| Formula | Space group | System | Method | Remark | Result |
|---|---|---|---|---|---|
| thermal ALD of Rh on Rh(111) from RhH(PF3)4, then CH3CH2I, then H2 | - | doses: 10 Pa for 2 s then 100 Pa for 10 s then 100 Pa for 10 s, with 5 s purges | a mean-field microkinetic model on r2SCAN+rVV10//rev-vdW-DF2 (worse than guessing on published processes) | this model missed its lab check; the slab's lower magnetic state isn't used; no growth of Rh, with solid Rh2P favoured; that may be false, as this functional puts deposition too far uphill; the precursor alone deposits more if its residues can form a compound; not yet steady; a gap in growth may be false, as a full layer can jam in the model | net Rh growth per cycle at 300 °C 0.074 atoms/nm² |
| amorphous Si3N4 with surface densities of 4.3 NH2 and 4.3 NH per nm² | - | reaction Hhfac → C5HO2F6* + H* (Hhfac = hexafluoroacetylacetone (enol)), 1.16 nm² cell, gas at 10 Pa | transition-state theory on r2SCAN+rVV10 | this method missed its lab check on sticking probabilities; its edge-sharing tetrahedra may be unusually reactive; no saddle was found; one patch of a glass that a learned potential made; the slab has a lower form | lg(rf / s⁻¹) per site, reverse reaction excluded, T = 250 °C 4.2 |
| Sc3Ni4Si4 | Immm | r2SCAN structure, axes a < b < c | r2SCAN meta-GGA | - | G/A (ballistic) across (111) 0.377 ×10¹⁵ S/m² |
| reaction Ta(NH3)Cp(CO)* → Ta(NH2)Cp(CO)* + H* on N-terminated ε-TaN(10-11) | - | - | r2SCAN+rVV10//rev-vdW-DF2 | the same calculation in rev-vdW-DF2 missed its lab check; the barrier may be far too high, as the path may not begin at the reactant's lowest pose | ETS − EIS, with the adsorbed reactant as initial state 1.13 eV |
| a-HfO2 surface, F surface density 6.7 nm⁻² | - | reaction Hf* + 4 F* + 2 Zn(C2H5)2(g) → Hf vacancy + HfF2(C2H5)2(g) + 2 ZnF(C2H5)(g) at a top Hf atom (originally bonded to 5 F and 1 O), 1.19 nm² cell | r2SCAN+rVV10 | this method missed its lab check on which materials etch; one patch of a glass that a learned potential made; the surface is metastable, as it has a lower form | total reaction energy per atom removed 6.53 eV |
| wurtzite AlN with Ca on 33.3% of the cation sites and Ta on 16.7% of the cation sites | - | stress-free, one quasi-random Al24Ca16Ta8N48 cell | DFT (PBEsol) | - | longitudinal wave velocity along the c axis at constant electric displacement 5.90 km s⁻¹ |
| Ta3P | P4_2/nbc | - | rev-vdW-DF2 | not checked against measurements | ΔEf (from solid Ta and black phosphorus) -0.60 eV atom⁻¹ |
| wurtzite GaN | P63mc | interstitial W, net spin 1 μB at charge +3 and 2 μB at charge +2, in a metastable form at charge +2 | r2SCAN meta-GGA | this method missed its lab check | (3+/2+) triple donor level above the valence band 1.57 eV; (3+/2+) triple donor level below the conduction band 0.80 eV |
| SiO2 glass of ordinary density modelled by the bond-switching method | - | reaction Si-O + HF → Si-F + H-O of one molecule with one Si-O bond, at one 1.62 Å bond picked for a low transition state, with the attacked Si bonded to 4 O, and the leaving O to 2 Si at an angle of 122° to the bond | r2SCAN+rVV10 | this method missed its lab check on reaction energies; the glass is a bond-switching model; the attacked bond doesn't fully break | reaction free energy (25 °C, 1 bar of each gas) -0.06 eV; reaction free energy (400 °C, 1 bar of each gas) 0.54 eV; reaction free energy (900 °C, 1 bar of each gas) 1.30 eV |
| amorphous InGaZnO4 with 6.9 OH/nm² | - | reaction O-W(NtBu)2(NMe2)* + H2O → O-W(NtBu)2(OH)* + HNMe2 (co-reactant's ligand exchange; following O-H* + W(NtBu)2(NMe2)2 → O-W(NtBu)2(NMe2)* + HNMe2; the grafted W is bonded to one O and one OH of the surface), 1.16 nm² cell | transition-state theory on HSE06-D3(BJ)//r2SCAN+rVV10 | r2SCAN+rVV10 missed its lab check on barriers; a higher saddle may lie on the way; one patch of a glass that a learned potential made | log₁₀ of the first-order rate constant for reaction from the adsorbed state, in s⁻¹, at 400 °C 2.7 |
| ZB AlN containing 41.7% scandium (cation basis) | - | stress-free, one quasi-random Al28Sc20N48 cell | r2SCAN meta-GGA | not checked against measurements | total energy relative to the wurtzite structure 51.6 meV per formula unit |
| β1-NiZn | P4/mmm | r2SCAN structure | HSE06 + Boltzmann transport with a constant relaxation time | the same calculation in r2SCAN missed its lab check on Hall coefficients for a constant mean free path; so anisotropic that a polycrystal's value can lie far from the mean | ordinary RH at 295 K (H ∥ a, low-field limit, negative if electron-like) -0.220 ×10⁻¹⁰ m³/C; low-field ordinary Hall coefficient RH at 295 K for B ∥ c 1.37 ×10⁻¹⁰ m³/C; ordinary Hall effect (OHE) coefficient averaged over orientations at 295 K (weak field, negative for electrons) 0.311 ×10⁻¹⁰ m³/C |
| glassy Ga2O3 | - | O atom (bonded to 3 Ga at 1.84 to 1.91 Å) (the lower in coupling of 2 such), defect-free, quenched sample 1 | r2SCAN with semicore states | such values missed their lab check; a learned potential made the glass | C_Q(¹⁷O) 4.58 MHz |
| Cl on O's site in amorphous In-Ga oxide (In:Ga = 3:1) | - | at an O site originally bonded to Ga at 1.84 Å, Ga at 1.98 Å, In at 2.24 Å, In at 2.43 Å, Fermi level at the conduction band minimum, against ½Cl2 and ½O2 | r2SCAN meta-GGA | a learned potential made the glass; not checked against measurements; one site in one model; includes a lasting rearrangement of the glass | formation energy in charge state +1 1.74 eV; formation energy in charge state -1 2.97 eV |
| Na2In | C222_1 | r2SCAN structure, axes a < c < b | HSE06 + Boltzmann transport with a constant mean free path | the same calculation in r2SCAN missed its lab check; its Fermi surface is small, so slight doping could change this greatly | ordinary RH at 295 K (H ∥ a, low-field limit, negative if electron-like) -95.8 ×10⁻¹⁰ m³/C; initial slope dρ_H/dB of the ordinary Hall resistivity for B ∥ b at 295 K (negative if electron-like) -233 ×10⁻¹⁰ m³/C; low-field ordinary Hall coefficient RH at 295 K for B ∥ c -369 ×10⁻¹⁰ m³/C; ordinary Hall effect (OHE) coefficient averaged over orientations at 295 K (weak field, negative for electrons) -233 ×10⁻¹⁰ m³/C |
| isolated Mg⁰–S⁰ atom pair | - | lowest electronic state found, the interaction energy over the bare nuclei's repulsion | scalar-relativistic r2SCAN | not checked against measurements | screening function at an interatomic distance of 0.9 Å 0.0237; screening function at an interatomic distance of 1 Å 0.0178; screening function at an interatomic distance of 1.1 Å 0.0136; screening function at an interatomic distance of 1.2 Å 0.0102; screening function at an interatomic distance of 1.3 Å 0.00739; screening function at an interatomic distance of 1.4 Å 0.00498 |
| gaseous SO2Br | - | name: bromodioxosulfur | ωB97M-V//ωB97X-D3(BJ) | - | cation energy change on optimisation from the neutral molecule's geometry (cation isomerises) -1.14 eV; anion relaxation energy (E_relaxed − E_neutral geometry) -0.82 eV |
| Si | Fd-3m | 30° Shockley partial dislocation with an Ta interstitial, Burgers vector 1/6⟨112⟩, line along ⟨110⟩, glide plane (111), core structure: glide set, with its core atoms paired along the line, one defect per 15.4 Å of line | r2SCAN meta-GGA | this method missed its lab check | binding energy to the dislocation (positive = attractive) at a Fermi level 0.14 eV above the VBM 0.34 eV; binding energy to the dislocation (positive = attractive) at a Fermi level 0.73 eV above the VBM 0.16 eV |
| zinc-blende InP | F-43m | Cu on In's site, charge -2 | r2SCAN meta-GGA | - | distance between Cu and its 4 nearest P neighbours 2.32 Å; Cu–P stretching force constant for the 4 nearest P neighbors 3.1 eV/Å² |
| free-electron attachment to gas-phase Sn(CF3) producing the atomic tin anion and neutral CF3 | - | - | CCSD(T)//ωB97X-D3(BJ) | not checked against measurements | 0 K thermochemical threshold energy 1.06 eV |
| dicobalt hexacarbonyl tert-butylacetylene adsorbed on bare Cu(111) | - | coverage 0.67 per nm², intact | vdW-DF2 | the same calculation in r2SCAN+rVV10 missed its lab check; partly dissociated, with a bond stretched by over 18% | adsorption energy E_ads (negative = exothermic) 0.40 eV |
| aqueous cleavage of the Si-Si bond of Si(OH)-Si across the dimer of a nine-atom cage cut from Si(100) and capped with H (a cluster model of silicon) by water | - | 3 further explicit waters, in pure water, direct path with no adduct | r2SCAN-D4/SMD//B3LYP-D4 | this method missed its lab check; a lower path may exist | Gibbs free energy barrier at 25 °C (largest rise from the reactants or any preceding minimum) 66.6 kJ mol⁻¹; log10 of the Eyring rate constant per bond (s⁻¹) in pure water at 25 °C 1.1 |
| Au4/Ag(111) | - | unreacted with the surface | DFT (PBEsol) | the same calculation in r2SCAN+rVV10 missed its lab check; a larger cell may hold a lower, longer shape | energy of the heaped or upright form less the flat-lying form 0.45 eV |
| freestanding (111)-oriented Hf0.5Zr0.5O2 thin film 3 cation layers thick, cut from the ferroelectric orthorhombic Pca2_1 phase | - | polar axis c, Hf and Zr in alternate planes, with 4 H2O taken up on each face per 45 Å² cell | one-shot HSE06 on r2SCAN+rVV10 orbitals and geometries | not checked against measurements; some molecules are loosely bound and turn easily; sensitive to the arrangement of H; the k-mesh can miss a band edge | EA (bulk band edge, positive polar face) 0.49 eV; χ (bulk CBM, P⁻ surface) 2.87 eV |